First-principles data

We ran r²SCAN on monoclinic Sr2Cu(PO4)2 [C2/m] (remark: without LO-TO splitting) and found that its top optical phonon is 1127 cm-1.